DFT results

Within hybrid DFT (HSE06), Au substituting for Hf (Au$_{Hf}$) in monoclinic HfO$_2$ (space group No. 14) (charge -2, spin 1/2, about C1 symmetry, nucleus: Au with 4 O at 2.06 to 2.23 Å, part of the defect and with the most spin) (remark: transition-metal guests' couplings missed their lab check; the orbital term is left out, and may be large) is found to have an isotropic part of the ¹⁹⁷Au hyperfine tensor of -200 MHz and a dipolar part T of the ¹⁹⁷Au hyperfine coupling (A∥ = a$_{iso}$ + 2T) of -25.9 MHz. Within hybrid DFT (HSE06), interstitial Au in beta-Si3N4 (space group P63/m) (charge 0, spin 1/2, about C3h symmetry, nucleus: Au with 9 N at 2.54 to 2.88 Å and 3 Si at 2.70 Å, part of the defect and with the most spin) (remark: transition-metal guests' couplings missed their lab check) is found to have an isotropic part of the ¹⁹⁷Au hyperfine tensor of 2562 MHz and a dipolar part T of the ¹⁹⁷Au hyperfine coupling (A∥ = a$_{iso}$ + 2T) of 0.97 MHz.